Q: What does OFR2 give for 2H-TaS$_{2}$ (space group P6$_{3}$/mmc) (remark: doubtful: it includes the strain energy of another functional's geometry)?
A: The relative energy vs. the P-6m2 polymorph is 1.65 meV atom⁻¹.

Task: estimate the r2SCAN result for MgCdSe$_{2}$ (space group P3m1).
Answer: relative energy vs. the P-6m2 polymorph -89.04 meV atom⁻¹